Calculated properties

the interface of CdxZn1−xO (x = 0.25) with zinc oxide, pseudomorphic on In0.25Ga0.75N(0001) was studied in HSE06+SOC (remark: this method failed a lab check: barrier for holes), where its VBM of the first layer relative to the second layer equals 0.106 eV.

KNbO3/La0.5Bi0.5Al0.25Sc0.75O3 on SrZr0.25Hf0.75O3(001) was studied in a dielectric-dependent hybrid+SOC, where its VBM of the first layer relative to the second layer equals -0.264 eV, its computed band gap Eg of the first layer equals 2.707 eV and its computed band gap Eg of the second layer equals 4.258 eV.

Within a dielectric-dependent hybrid+SOC, the interface of SrxCa1−xZrO3 (x = 0.5) with SrxCa1−xSnO3 (x = 0.5), pseudomorphic on Ba0.5Pb0.5TiO3(001) is found to have a VBM of the first layer relative to the second layer of 0.286 eV, a computed band gap Eg of the first layer of 5.934 eV and a computed band gap Eg of the second layer of 4.775 eV.

the interface of La0.5Y0.5Al0.75In0.25O3 with LaxY1−xGaO3 (x = 0.5), pseudomorphic on LSAT(001) was studied in a dielectric-dependent hybrid+SOC, where its VBM of the first layer relative to the second layer equals 0.068 eV, its computed band gap Eg of the first layer equals 7.036 eV and its computed band gap Eg of the second layer equals 6.073 eV.